With HSE06//r²SCAN+rVV10, we obtain for the reaction HCl(g) → HCl(surface, split or whole) on Si(100)-(2×1), with one H on each dimer atom, after adsorbing 3.4 HCl per nm² (1.18 nm² cell) (remark: r2SCAN+rVV10 missed its lab check on metals; a rebuilt layer, which a real surface needn't reach) a mean ΔE_rxn from zero up to this coverage of -0.70 eV and a coverage-averaged reaction energy, 2.5 nm⁻² → this coverage of -0.58 eV.
Calculations on the reaction Br(g) → Br(surface) on Al(111) surface carrying 4.8 adsorbed bromine atoms per nm², with no termination before adsorption (lateral cell area of 0.83 nm²) with RPBE//r²SCAN+rVV10 (remark: r2SCAN+rVV10 missed its lab check; a rebuilt layer, which a real surface needn't reach) yield a mean ΔE_rxn from zero up to this coverage of -2.56 eV.
Calculations on the reaction OH(surface) + HCl(g) → Cl(surface) + H2O(g) on OH-terminated amorphous HfO2 (6.7 nm⁻² initially) after OH-to-Cl exchange of 0.8 nm⁻² (lateral cell area of 1.20 nm²) with HSE06//r²SCAN+rVV10 (remark: not checked against measurements; one patch of a glass that a learned potential made) yield a mean ΔE_rxn from zero up to this coverage of -0.72 eV.
Calculations on the reaction HBr(g) → Br(surface) + 1/2 H2(g) on Cu(100) surface carrying 1.0 adsorbed bromine atoms per nm², with no termination before adsorption (lateral cell area of 1.01 nm²) with RPBE//r²SCAN+rVV10 (remark: r2SCAN+rVV10 missed its lab check) yield a mean ΔE_rxn from zero up to this coverage of -1.04 eV.